DFT results

According to DFT-r2SCAN, an O atom (bonded to 1 In, 1 Ga and 1 Zn; 3.66 Å from the defect) at an O vacancy (charge +2; the missing O was bonded to 1 In, 1 Ga and 1 Zn; nearest metals Ga at 1.8 Å, Zn at 1.8 Å, In at 2.2 Å, Zn at 2.8 Å and Zn at 3.3 Å) in amorphous InGaZnO4 of low density (5.53 g/cm³) (remark: not checked against measurements; a learned potential made the glass; without the cell's charged background, about 0.2 eV higher per unit of positive charge; with the core hole its sign may differ) has an initial-state O 1s core-level binding energy shift relative to the O average in the defect-free film of -0.12 eV and a change in the atom's initial-state O 1s binding energy on introducing the defect of 0.07 eV.